Simulation summary

Calculations on ordered Nb2.5Ta0.5Ir (#115) with LAK (remark: doubtful: it includes the strain energy of another functional's geometry) yield a heat of formation of -0.55 eV/atom. With RPA@r2SCAN, we obtain for AlB3N4 (#115) a heat of formation of -1.13 eV/atom. Calculations on Hf2SSe2Te (#156) with rVV10 yield a heat of formation of -1.24 eV/atom. Calculations on PtCu2 (C2/m) with GGA-PBEsol yield a heat of formation of -0.12 eV/atom.